* hydroxylated α-cristobalite SiO2(101) (single silanols, 4.9 OH/nm²), band of the rock of CH3 bonded to C (mixed with the antisymmetric Hf-O stretch of O bonded to C and Hf; the 4th highest in wavenumber of 5 such; one mode per cell) at the reacting site after the step O-H* + Hf(OiPr)4 → O-Hf(OiPr)3* + iPrOH, cell area 1.6 nm²: PBEsol (remark: not checked against measurements; another conformer than in r2SCAN+rVV10; the product may have lower forms; rough, from few k-points) infrared intensity (per cell, summed over both in-plane directions) 19 km/mol